Simulation summary

Sb2Te3, recoiling Te atom, tetradymite structure, bonded to 6 Sb, 140-atom cell at 0 K, at r2SCAN+rVV10's lattice, kicked along [0.61 -1 0.39 -0.08], 37° from pointing at a bonded neighbour, on a line that passes 1.6 Å from the Te atom 4.0 Å ahead
functional: r²SCAN molecular dynamics
remark: not checked against measurements; from the kinematics of one head-on collision with a free atom
threshold H ion energy for any lasting displacement damage: 633 eV
threshold He ion energy for any lasting displacement damage: 167 eV
threshold B ion energy for any lasting displacement damage: 68.4 eV
threshold F ion energy for any lasting displacement damage: 43.7 eV
threshold Ar ion energy for any lasting displacement damage: 27.1 eV
threshold As ion energy for any lasting displacement damage: 21.1 eV